compound	method	B–F distance in the transition state, breaking bond [Å]	TS imaginary mode frequency with a frozen slab (absolute value) [cm-1]	total net Bader charge of the adsorbed species in the TS geometry [e]	ZPE correction to the forward barrier [eV]
the reaction BF* → B* + F* on Mo(111)	rev-vdW-DF2	1.96	304	-1.10	-0.03